Simulation summary

* B$_2$V$_3$(1 0 0) surface (P4/mbm), 11.5 Å film: r²SCAN electronic DOS in a window of about ±0.2 eV centered on the Fermi energy 0.563 states/eV per atom